Simulation summary

Calculations on Ti₃YLa₂O₉ (#164) (under an applied pressure of 6 GPa) with GGA-PBE yield a volume change of -3.033 %.
With GGA-PBEsol, we obtain for NbBiLi₂Se₆ (#83) (under an applied pressure of 0.5 GPa) a volume change of -0.871 %.
Calculations on VTiO₄ (#119) (under an applied pressure of 16 GPa) with GGA-PBEsol yield a volume change of -9.480 %.
With GGA-PBE, we obtain for GaYSrO₄ (#107) (under an applied pressure of 12 GPa) a volume change of -7.046 %.
With GGA-PBEsol, we obtain for AlTlAs₂ (#123) (under an applied pressure of 1.5 GPa) a volume change of -2.979 %.
With GGA-PBEsol, we obtain for PbGaAu₄ (#146) (under an applied pressure of 6 GPa) a volume change of -5.434 %.
With PBE+D3(BJ), we obtain for In₂PI (#160) (under an applied pressure of 2 GPa) a volume change of -7.497 %.
With GGA-PBEsol, we obtain for V₆As₅P (#189) (under an applied pressure of 1.5 GPa) a volume change of -0.991 %.